{"formula": "MgO (magnesium oxide)", "case": "diffusion of the F_O-v_O complex, path: the lowest for long-range travel, charge +3", "xc": "r2SCAN", "remark": "the pair may not be bound; not checked against measurements", "migration barrier at a hydrostatic volume change of -1.5% [eV]": 1.708, "migration barrier at a hydrostatic volume change of +1.5% [eV]": 1.524, "migration barrier at -2% biaxial strain in the (001) plane in the most favourable orientation [eV]": 1.792, "migration barrier at +2% biaxial strain in the (001) plane in the most favourable orientation [eV]": 1.474, "migration barrier at -1% strain under uniaxial stress along [110] in the most favourable orientation [eV]": 1.578, "migration barrier at +1% strain under uniaxial stress along [110] in the most favourable orientation [eV]": 1.514}